Calculated properties

diffusive transport of cobalt along the Σ5[001](210) symmetric tilt GB in niobium (bcc) by RPBE (remark: the same calculation in r2SCAN missed its lab check; may depend on the cell's width) -> Co interstitial(cy) migration barrier along [1-20] 2.35 eV